| Crystal | Space group | Case | Functional | Remark | Result | experiment |
|---|---|---|---|---|---|---|
| monoclinic Sb4SSeTe4 | Pm, #6 | free-standing 2D crystal, 2 layers thick | r2SCAN+D4 | doubtful | ionization potential 5.58 eV | - |
| (010)-oriented orthorhombic LiC surface | Immm, #71 | 12.1-Å-thick slab | GGA-PBEsol | - | computed lowest direct bandgap 2.718 eV | - |
| (11-20)-oriented hexagonal CoCu surface | P-6m2, #187 | 8.6-Å-thick slab | GGA-PBEsol | - | surface energy per unit area 2.34 J m⁻² | - |
| ZrTiSi2 | P21/m | (100) surface, 5.1 Å film | GGA-PBEsol | - | density of states within about 0.2 eV of the Fermi energy 0.682 states/eV per atom | - |
| monoclinic Bi2InSbTe6 | Pm, #6 | free-standing 2D crystal, 1L nanosheet | PBE+D3(BJ) | - | E_f -0.11 eV/atom | - |
| (001)-oriented cubic PbBi surface | Fm-3m, #225 | 12.8-Å-thick slab | LDA | doubtful: it includes the strain energy of another functional's geometry | surface energy per unit area 0.42 J m⁻² | - |
| hexagonal NbWSe4 | P-6m2, #187 | neutral niobium on the tungsten site, 24-atom host supercell | optB88-vdW | doubtful | density of states within about 0.4 eV of the Fermi energy 0.538 states/eV per atom | - |
| L11 NiCu | - | gold-on-copper substitution, dopant: Au, 25% | LDA | doubtful | spin polarization P close to the Fermi level -10.86 %; total magnetic moment per cell 0.470 Bohr magnetons | - |
| (001)-oriented alpha-cristobalite SiO2 surface | - | 5.3-Å-thick slab | GGA-PBE | - | ionization potential 7.97 eV | SiO2 (amorphous): ionisation energy = 9.4 eV |
| orthorhombic YScIn2N4 | Pmm2, #25 | - | LDA | - | electron effective mass m* 0.25 m₀ | - |
| Mg2Zn3S4Se | Cm | neutral Mg vacancy (next to 4 S), 30-atom cell, from the pure elements | SevenNet-l3i5 (machine-learned potential) | - | ΔE_f 5.35 eV | - |
| (11-20)-oriented rhombohedral GeSi3 surface | R3m, #160 | 7.8 Å film with H-terminated surfaces | rev-vdW-DF2 | - | ionization potential 4.85 eV | - |
| (11-20)-oriented WC-type TaC surface | P-6m2, #187 | 6.1-Å-thick slab | GGA-PBEsol | - | density of states within about 0.2 eV of the Fermi energy 0.450 states/eV per atom | - |
| (001)-oriented B1 MgO surface | - | 8.4-Å-thick slab | GGA-PBE | doubtful: it includes the strain energy of another functional's geometry | surface energy per unit area 0.84 J m⁻² | surface energy = 1.2 J/m² ((001) face, extrapolated to 0 K) |
| (100)-oriented tetragonal LaCeO2Te surface | I4mm, #107 | 4.1-Å-thick slab | GGA-PBE | - | ionization potential 2.33 eV | - |
| (11-20)-oriented trigonal InGaNSb surface | P3m1, #156 | 5.8-Å-thick slab | GGA-PBE | doubtful: it includes the strain energy of another functional's geometry | surface energy per unit area 0.32 J m⁻² | - |
| Si2N2O | Cmc21 | (010) surface, 11.0 Å film | MACE-MPA-0 (machine-learned potential) | - | surface energy per unit area 1.96 J m⁻² | - |
| hexagonal Nb2SSe3 | P-6m2, #187 | neutral selenium vacancy (site 2 of 3), 36-atom host supercell | optB88-vdW | doubtful | density of states within about 0.4 eV of the Fermi energy 0.699 states/eV per atom | - |
| (001)-oriented monoclinic PdNiGeSi surface | P21/m, #11 | 18.0-Å-thick slab | GGA-PBEsol | - | WF 4.58 eV | - |
| (010)-oriented orthorhombic HfNbO4 surface | Pmmn, #59 | 7.2-Å-thick slab | r²SCAN | - | CBM depth below vacuum 3.01 eV | - |
| rhombohedral Be5O4S | R3m, #160 | arsenic-on-sulfur substitution, on 1 of 4 sublattice sites | MACE-MPA-0 (machine-learned potential) | - | substitutional energy 2.23 eV | - |
| orthorhombic Sn2Si3CGe4 | Imm2, #44 | - | r²SCAN | - | E_f 0.29 eV/atom | - |
| (11-20)-oriented rhombohedral In4AlP5 surface | R3m, #160 | 6.1-Å-thick slab | PET-MAD-S 1.6 (machine-learned potential) | - | surface energy per unit area 0.80 J m⁻² | - |
| (100)-oriented matlockite PbFCl surface | - | 8.1-Å-thick slab | RPBE | - | ionization potential 6.73 eV | - |